Computed values

B1 lead(II) sulfide, point defect Sr(Pb), chemical potentials referenced to the elemental phases by r²SCAN+rVV10 with HSE06 band edges (remark: not checked against measurements) → energy of defect formation with the Fermi level at the gap centre -3.57 eV, equilibrium charge state for a mid-gap Fermi level 0.00 e
ordered AlSb0.125As0.875 (F-43m), point defect Ni(Al), ordered-alloy host, Wyckoff position 16e, coordinated by 3 As and 1 Sb (mean bond length 2.49 Å), elemental reservoirs by rev-vdW-DF2 with HSE06 band edges (remark: not checked against measurements) → energy of defect formation with the Fermi level at the gap centre 1.87 eV, equilibrium charge state for a mid-gap Fermi level 0.00 e
rhombohedral BTO, point defect Rh(Ba), chemical potentials referenced to the elemental phases by r²SCAN with HSE06 band edges (remark: not checked against measurements) → energy of defect formation with the Fermi level at the gap centre 7.42 eV, equilibrium charge state for a mid-gap Fermi level 1 e
ordered Ga0.25Al0.75P (P-43m), point defect Ta(Al), ordered structure, atoms exchanged with the bulk elements by r²SCAN with HSE06 band edges (remark: not checked against measurements) → energy of defect formation with the Fermi level at the gap centre 2.42 eV, equilibrium charge state for a mid-gap Fermi level 1 e
sellaite (magnesium fluoride), point defect Ca(Mg), chemical potentials referenced to the elemental phases by r²SCAN with HSE06 band edges (remark: not checked against measurements) → energy of defect formation with the Fermi level at the gap centre -0.43 eV, equilibrium charge state for a mid-gap Fermi level 0.00 e
PZT 50/50 (R3m), point defect Mn(Zr), chemical potentials referenced to the elemental phases by rev-vdW-DF2 with HSE06 band edges (remark: not checked against measurements) → energy of defect formation with the Fermi level at the gap centre 4.98 eV, equilibrium charge state for a mid-gap Fermi level 0.00 e
arsenic selenide (C2/m), point defect Pd(i), chemical potentials referenced to the elemental phases by HSE (remark: a lower state may be missing; a hybrid suits this metal reservoir poorly; not checked against measurements) → energy of defect formation with the Fermi level at the gap centre -0.10 eV, equilibrium charge state for a mid-gap Fermi level 0.00 e, energy of formation for net charge +2 with the electron chemical potential at the VBM -0.47 eV, energy of formation for net charge 0 with the electron chemical potential at the VBM -0.10 eV
luzonite-type Ga0.75Al0.25As, point defect Co(Ga), ordered structure, atoms exchanged with the bulk elements by rev-vdW-DF2 with HSE06 band edges (remark: not checked against measurements) → energy of defect formation with the Fermi level at the gap centre 1.70 eV, equilibrium charge state for a mid-gap Fermi level -1 e
ordered Hf0.5Zr0.5O2 (Cmmm), point defect Sr(Zr), chemical potentials referenced to the elemental phases by HSE (remark: a hybrid suits this metal reservoir poorly; not checked against measurements) → energy of defect formation with the Fermi level at the gap centre 4.47 eV, equilibrium charge state for a mid-gap Fermi level -2 e, energy of formation for net charge +1 with the electron chemical potential at the VBM 7.75 eV, energy of formation for net charge -2 with the electron chemical potential at the VBM 9.83 eV
tungsten(VI) oxide (P21/c), point defect Ce(W), chemical potentials referenced to the elemental phases by HSE (remark: a hybrid suits this metal reservoir poorly; not checked against measurements) → energy of defect formation with the Fermi level at the gap centre 0.20 eV, equilibrium charge state for a mid-gap Fermi level -2 e, energy of formation for net charge +2 with the electron chemical potential at the VBM -1.90 eV, energy of formation for net charge 0 with the electron chemical potential at the VBM 0.41 eV, energy of formation for net charge -2 with the electron chemical potential at the VBM 3.37 eV
normal spinel magnesium aluminate, point defect Ta(Al), chemical potentials referenced to the elemental phases by HSE (remark: a hybrid suits this metal reservoir poorly; not checked against measurements) → energy of defect formation with the Fermi level at the gap centre 2.46 eV, equilibrium charge state for a mid-gap Fermi level 2 e, energy of formation for net charge +2 with the electron chemical potential at the VBM -4.73 eV, energy of formation for net charge +1 with the electron chemical potential at the VBM -0.61 eV, energy of formation for net charge 0 with the electron chemical potential at the VBM 4.59 eV, energy of formation for net charge -1 with the electron chemical potential at the VBM 10.78 eV
ordered Ga0.5Al0.5Sb (P-4m2), point defect In(Ga), ordered structure, atoms exchanged with the bulk elements by rev-vdW-DF2 with HSE06 band edges (remark: not checked against measurements) → energy of defect formation with the Fermi level at the gap centre 0.28 eV, equilibrium charge state for a mid-gap Fermi level 0.00 e
hawleyite (cadmium sulphide), point defect I(S), chemical potentials referenced to the elemental phases by HSE (remark: not checked against measurements) → energy of defect formation with the Fermi level at the gap centre 0.12 eV, equilibrium charge state for a mid-gap Fermi level 1 e, energy of formation for net charge +1 with the electron chemical potential at the VBM -0.94 eV
rhombohedral bismuth(III) selenide (R-3m), point defect Mn(Bi), chemical potentials referenced to the elemental phases by rev-vdW-DF2 with HSE06 band edges (remark: not checked against measurements) → energy of defect formation with the Fermi level at the gap centre 0.33 eV, equilibrium charge state for a mid-gap Fermi level -1 e
C-type scandia, point defect Re(Sc), Wyckoff 8a site with 6 O neighbours, mean distance 2.12 Å, under the most favourable growth conditions, Δμ_Re = 0 eV and Δμ_Sc = -5.96 eV relative to the elemental phases by r²SCAN with HSE06 band edges (remark: not checked against measurements) → energy of defect formation with the Fermi level at the gap centre 0.48 eV
InAl3P4 (P-43m), interstitial Mn, an ordered alloy, with the pure elements as reservoirs by HSE (remark: a lower state may be missing; a hybrid suits this metal reservoir poorly; not checked against measurements) → energy of defect formation with the Fermi level at the gap centre 0.77 eV, equilibrium charge state for a mid-gap Fermi level 2 e, energy of formation for net charge +2 with the electron chemical potential at the VBM -1.63 eV, energy of formation for net charge +1 with the electron chemical potential at the VBM -0.07 eV, energy of formation for net charge 0 with the electron chemical potential at the VBM 2.16 eV
ScAl7N8 (Cm), Se on N's site, an ordered alloy, on the 2a site with 4 Al neighbours at a mean 1.94 Å, with the pure elements as reservoirs by HSE (remark: a lower state may be missing; not checked against measurements) → energy of defect formation with the Fermi level at the gap centre 2.05 eV, equilibrium charge state for a mid-gap Fermi level 1 e, energy of formation for net charge +1 with the electron chemical potential at the VBM -0.62 eV
zinc-blende AlP (F-43m), Sc on Al's site, with the pure elements as reservoirs by HSE (remark: a hybrid suits this metal reservoir poorly; not checked against measurements) → energy of defect formation with the Fermi level at the gap centre -0.33 eV, equilibrium charge state for a mid-gap Fermi level 0.00 e, energy of formation for net charge 0 with the electron chemical potential at the VBM -0.33 eV
boron nitride (F-43m), point defect Ar(i), chemical potentials referenced to the elemental phases by HSE (remark: a lower state may be missing; not converged with the cell's size; not checked against measurements) → energy of defect formation with the Fermi level at the gap centre 24.91 eV, equilibrium charge state for a mid-gap Fermi level 1 e, energy of formation for net charge +2 with the electron chemical potential at the VBM 19.46 eV, energy of formation for net charge +1 with the electron chemical potential at the VBM 22.02 eV, energy of formation for net charge 0 with the electron chemical potential at the VBM 25.09 eV, energy of formation for net charge -2 with the electron chemical potential at the VBM 34.82 eV
ordered Ga0.75Al0.25P (P-43m), point defect B(i), ordered structure, atoms exchanged with the bulk elements by HSE (remark: a lower state may be missing; not checked against measurements) → energy of defect formation with the Fermi level at the gap centre 4.08 eV, equilibrium charge state for a mid-gap Fermi level 1 e, energy of formation for net charge +3 with the electron chemical potential at the VBM 2.53 eV, energy of formation for net charge +1 with the electron chemical potential at the VBM 2.94 eV, energy of formation for net charge -1 with the electron chemical potential at the VBM 6.07 eV
MgZn3Se4 (P-43m), interstitial W, an ordered alloy, with the pure elements as reservoirs by rev-vdW-DF2 with HSE06 band edges (remark: a lower state may be missing; not checked against measurements) → energy of defect formation with the Fermi level at the gap centre 5.12 eV, equilibrium charge state for a mid-gap Fermi level 2 e
ordered GeSe0.25S0.75 (P-1), point defect Y(Ge), ordered alloy, Wyckoff site 2i with 3 S neighbors at an average distance of 2.44 Å, chemical potentials of the pure elements by rev-vdW-DF2 with HSE06 band edges (remark: not converged with the cell's size; not checked against measurements) → energy of defect formation with the Fermi level at the gap centre -3.32 eV, equilibrium charge state for a mid-gap Fermi level 1 e
monoclinic arsenic tritelluride, point defect Pt(As), 4i Wyckoff site, 6 Te neighbours, mean distance 2.87 Å, chemical potentials set to the elemental phases by rev-vdW-DF2 with HSE06 band edges (remark: not checked against measurements) → energy of defect formation with the Fermi level at the gap centre -0.66 eV, equilibrium charge state for a mid-gap Fermi level 1 e
zincblende zinc telluride, point defect Bi(Te), chemical potentials referenced to the elemental phases by HSE (remark: not checked against measurements) → energy of defect formation with the Fermi level at the gap centre 1.81 eV, equilibrium charge state for a mid-gap Fermi level -1 e, energy of formation for net charge +1 with the electron chemical potential at the VBM 2.27 eV, energy of formation for net charge 0 with the electron chemical potential at the VBM 2.41 eV, energy of formation for net charge -1 with the electron chemical potential at the VBM 2.97 eV
orthorhombic antimony triselenide, point defect Ru(i), chemical potentials referenced to the elemental phases by HSE (remark: a lower state may be missing; a hybrid suits this metal reservoir poorly; not checked against measurements) → energy of defect formation with the Fermi level at the gap centre 0.28 eV, equilibrium charge state for a mid-gap Fermi level 2 e, energy of formation for net charge +3 with the electron chemical potential at the VBM -1.50 eV, energy of formation for net charge +2 with the electron chemical potential at the VBM -1.16 eV, energy of formation for net charge -2 with the electron chemical potential at the VBM 3.03 eV
ordered In0.25Al0.75As (P-43m), point defect F(i), ordered structure, atoms exchanged with the bulk elements by rev-vdW-DF2 with HSE06 band edges (remark: a lower state may be missing; not checked against measurements) → energy of defect formation with the Fermi level at the gap centre -3.12 eV, equilibrium charge state for a mid-gap Fermi level -1 e
Bi3SbTe6 (R-3m), point defect N(i), ordered structure, atoms exchanged with the bulk elements by r²SCAN+rVV10 with HSE06 band edges (remark: a lower state may be missing; not checked against measurements) → energy of defect formation with the Fermi level at the gap centre 2.36 eV, equilibrium charge state for a mid-gap Fermi level -1 e
GaAl7N8 (Cm), Ca on Ga's site, an ordered alloy, with the pure elements as reservoirs by rev-vdW-DF2 with HSE06 band edges (remark: not converged with the cell's size; not checked against measurements) → energy of defect formation with the Fermi level at the gap centre 1.17 eV, equilibrium charge state for a mid-gap Fermi level -1 e
zincblende gallium phosphide (F-43m), point defect Bi(P), chemical potentials referenced to the elemental phases by rev-vdW-DF2 with HSE06 band edges (remark: not checked against measurements) → energy of defect formation with the Fermi level at the gap centre 1.93 eV, equilibrium charge state for a mid-gap Fermi level 0.00 e
Aurivillius-phase strontium bismuth tantalate (Cmc21), point defect P(O), Wyckoff position 8b, coordinated by 1 Ta at an average distance of 1.89 Å, chemical potentials referenced to the elemental phases (Δμ_i = 0) by rev-vdW-DF2 with HSE06 band edges (remark: an unsure finite-size correction; not checked against measurements) → energy of defect formation with the Fermi level at the gap centre -3.33 eV, equilibrium charge state for a mid-gap Fermi level 7 e
zinc orthostannate (P4122), point defect Na(Zn), substitutional 4a site bonded to 6 O, mean bond length at the site 2.12 Å, atoms exchanged with the pure elemental phases by rev-vdW-DF2 with HSE06 band edges (remark: not checked against measurements) → energy of defect formation with the Fermi level at the gap centre 1.14 eV, equilibrium charge state for a mid-gap Fermi level -1 e
Mg3CdTe4 (P-43m), Zr on Mg's site, an ordered alloy, with the pure elements as reservoirs by HSE (remark: a hybrid suits this metal reservoir poorly; not checked against measurements) → energy of defect formation with the Fermi level at the gap centre 1.38 eV, equilibrium charge state for a mid-gap Fermi level 1 e, energy of formation for net charge +2 with the electron chemical potential at the VBM -1.05 eV, energy of formation for net charge +1 with the electron chemical potential at the VBM 0.00 eV, energy of formation for net charge 0 with the electron chemical potential at the VBM 1.94 eV